{"compound": "CdZnO₂", "space_group": "P3m1", "method": "HSE06", "calculated Eg [eV]": 1.47}
{"compound": "Cu₃Pt", "space_group": "Fm3̄m", "method": "PBE", "atomic volume [A^3/atom]": 13.1}